| formula | symmetry | case | method | remark | surface energy [J/m^2] |
|---|---|---|---|---|---|
| Al<sub>2</sub>InSb<sub>3</sub> | No. 9 | (010) surface plane, 13.3 Å film | r2SCAN+D3(BJ) | - | 0.67 |
| CoGa<sub>2</sub> | No. 63 | (010) surface plane, 12.6 Å film | HSE06 | doubtful: it includes the strain energy of another functional's geometry | 1.40 |
| Bi<sub>2</sub>Ca<sub>2</sub>Cd | No. 36 | (100) surface plane, 9.5 Å film | r2SCAN | - | 0.72 |
| Pd<sub>2</sub>Pt<sub>4</sub>V | No. 12 | (110) surface plane, 7.0 Å film | rev-vdW-DF2 | doubtful: it includes the strain energy of another functional's geometry | 2.19 |
| Au<sub>2</sub>PdSn<sub>6</sub> | No. 12 | (100) surface plane, 15.1 Å film | r2SCAN | - | 0.69 |
| GePdY<sub>2</sub> | No. 11 | (001) surface plane, 14.5 Å film | optB88-vdW | doubtful: it includes the strain energy of another functional's geometry | 1.36 |
| CuGe<sub>2</sub>PdSr | No. 119 | (100) surface plane, 8.6 Å film | PET-OMAD-S (machine-learned potential) | - | 0.96 |
| AuZn<sub>5</sub> | No. 189 | (10-10) surface plane, 4.1 Å film | PET-OMat-S (machine-learned potential) | - | 0.80 |
| AsIn<sub>2</sub>Pd<sub>3</sub> | No. 36 | (010) surface plane, 10.2 Å film | PBEsol | - | 1.00 |
| BaRhAg2In4 | R-3m | (11-20) surface, 6.9 Å film | PBEsol | - | 0.76 |
| Pd<sub>3</sub>Sb<sub>2</sub> | No. 72 | (010) surface plane, 5.4 Å film | MACE-MPA-0 (machine-learned potential) | - | 0.44 |
| AuIr<sub>2</sub>Zn<sub>3</sub> | No. 123 | (101) surface plane, 11.6 Å film | LDA | doubtful: it includes the strain energy of another functional's geometry | 2.32 |
| IrV<sub>11</sub> | No. 71 | (001) surface plane, 18.7 Å film | vdW-DF-C09 | doubtful: it includes the strain energy of another functional's geometry | 3.31 |
| ordered LaSe<sub>0.8</sub>S<sub>0.2</sub> | No. 139 | (100) surface plane, 4.2 Å film | PET-OMat-S (machine-learned potential) | - | 0.85 |
| indium(I) selenide | No. 194 | (0001) surface plane, 11.3 Å film | PBEsol | - | 0.29 |
| RhRu<sub>5</sub> | No. 12 | (100) surface plane, 4.7 Å film | HSE06 | doubtful: it includes the strain energy of another functional's geometry | 3.09 |